DFT results

| formula | case | theory | remark | reaction energy with each species adsorbed separately [eV] |
|---|---|---|---|---|
| the reaction H2O* + O* → 2 OH* on Rh(211) precovered with 7.5 O per nm² | 1.07 nm² cell | RPBE//rev-vdW-DF2 | not checked against measurements | -0.61 |